DFT results

We ran DFT (r2SCAN) on orthorhombic Sc2S2Te [Immm, #71] ((001) plane strained biaxially by +1.5%) and found that its V/N is 26 Å3/atom.

When orthorhombic Y4SnPTe2 [Imma, #74] is calculated with DFT (LDA), the V/N is 26 Å3/atom.

We ran DFT (PBEsol) on tetragonal Pb4MgSeTe4 [I4/mmm, #139] (cell parameters taken from Pb4CdSeTe4) and found that its calculated min. direct gap is 0.869 eV.

We ran hybrid DFT (HSE06) on tetragonal CsK2InBr4 [I4/mmm, #139] (at p = 4 GPa) and found that its lattice parameter along the a axis is 6.482 Å, its lattice parameter c is 12.91 Å, its calculated density is 3.952 g/cm³, its nearest-neighbor distance averaged over all atoms is 3.180 Å, its shortest K–X distance (X in the first shell) is 3.228 Å and its d_max from K to its first coordination shell is 3.244 Å.

We ran PBEsol+DMFT on orthorhombic Pt5TiGe3 [Amm2, #38] and found that its highest long-lived on-site d-electron moment in the paramagnetic (PM) phase is 0.095 μB, its maximum equal-time d-shell moment is 1.565 μB and its mass enhancement factor is 1.039.

We ran vdW-DF3-opt1 on monoclinic AgCuZnSnSe4 [C2, #5] (chemically ordered, C2) (remark: doubtful: it includes the strain energy of another functional's geometry) and found that its configurational energy (I-4 ordering taken as zero) is -2.330 meV atom⁻¹.

When orthorhombic Lu2NiO4 [Fmmm, #69] is calculated with r2SCAN+rVV10, the magnetization M is 0.0 μB/atom.

We ran BEEF-vdW on tetragonal Ta3Cr2 [I4/mmm, #139] ((001) plane strained biaxially by +2.4%) and found that its V/N is 16 Å3/atom.